* SnSiO4 (I-4): PBE0@PBE calculated minimum direct band gap 6.177 eV
* zinc-blende InP, under 4 GPa: LDA directionally averaged hole effective mass (harmonic mean) 0.147 mₑ, G_VRH 33.23 GPa, VRH Young's modulus 88.63 GPa, elastic tensor component C11 116.3 GPa, elastic tensor component C12 74.93 GPa; vs measured: InP (F-43m) at ambient pressure: hole mass = 0.64 m_e, shear modulus = 34 GPa, Young's modulus = 89 GPa, C12 = 57.6 GPa (single crystal, 298 K); InP (zinc-blende, F-43m) at ambient pressure: C11 = 102.2 GPa (single crystal, 298 K, average of three measurements, ultrasound velocity)